Compound, Symmetry, Case, Functional, Remark, Result, experiment
L12 Ti3Al, -, -, r²SCAN-L, -, density of states within about 0.2 eV of the Fermi energy 1.025 states/eV per atom, -
trigonal WPt2SSe5, P3m1, -, optB88-vdW, -, density of states within about 0.2 eV of the Fermi energy 0.176 states/eV per atom, -
rhombohedral HfGe4SiN8, R3m, -, PET-OMat-S (machine-learned potential), -, G_Hill 139.6 GPa; Young's modulus E in the Hill approximation 340.6 GPa; elastic stiffness coefficient c11 431.7 GPa; elastic stiffness coefficient c12 104.5 GPa; elastic stiffness coefficient c13 93.79 GPa; elastic stiffness coefficient c33 380.8 GPa, -
monoclinic SbS2, C2/m, "+1% (001) biaxial strain, out-of-plane dimension fixed", PET-MAD-S 1.6+D3(BJ) (machine-learned potential), -, lowest zone-centre optic mode frequency (negative when imaginary) 48.24 cm⁻¹, -
Mg4SnGe3N8, P1, -, PBEsol, -, "harmonic mean of the directional hole effective masses 0.566 mₑ; G_Hill 76.84 GPa; Young's modulus E in the Hill approximation 196.2 GPa; highest phonon frequency at q = 0 for the cell used in the calculation 745.7 cm⁻¹; energy of mixing ΔE_mix (reference states: MgGeN2 and MgSnN2, both in space group Pna21) 9.703 meV per atom; ν_VRH 0.277", -
HfTaNb, P3m1, -, r2SCAN, -, resistivity–mean free path product in the basal plane 9.856 10⁻¹⁶ Ω m²; product of resistivity and electron mean free path along the c direction 5.944 10⁻¹⁶ Ω m², -
monoclinic CuCdAlS3 (copper cadmium aluminum sulfide), Cm, "biaxial ε∥ = -1%, (001) plane", MACE-MPA-0 (machine-learned potential), -, lowest zone-centre optic mode frequency (negative when imaginary) 56.67 cm⁻¹, -
tetragonal intermetallic CaMgAu2Sn, I-4m2, -, HSE06, -, lowest zone-centre optic mode frequency (negative when imaginary) 50.16 cm⁻¹, -
trigonal Na2LiRhH6 (sodium lithium rhodium hydride), P-3m1, -, PBEsol, -, heat of formation -0.40 eV atom⁻¹, -
TaRuNi4, F-43m, -, MACE-MPA-0 (machine-learned potential), -, compression modulus 273 GPa, -
orthorhombic Li2GeO3, Cmc2_1, -, r2SCAN, -, heat of formation -2.18 eV atom⁻¹, -
HgSc4As4Se, R3m, -, SCAN+rVV10, -, harmonic mean of the directional hole effective masses 0.595 mₑ, -
orthorhombic CrP (chromium phosphide), Cmcm, -, SevenNet-l3i5 (machine-learned potential), without LO-TO splitting, ω_max(Γ) 383 cm⁻¹, -
rhombohedral LaAlO3, -, +1.6% uniaxial strain parallel to [0001], HSE06, -, theoretical smallest direct gap 5.351 eV, "unstrained LaAlO3 (perovskite, R-3c): band gap 5.6 eV"
MgZrRh, P4/nmm, -, AM05, -, mean atomic volume 17.9 Å3/atom, -
tetragonal intermetallic Rh2AgCu3, P4/mmm, at the lattice parameters of Rh2AgZn3, PBEsol, -, direction-averaged ρλ 10.44 10⁻¹⁶ Ω m²; resistivity–mean free path product in the basal plane 9.202 10⁻¹⁶ Ω m²; product of resistivity and electron mean free path along the c direction 14.28 10⁻¹⁶ Ω m², -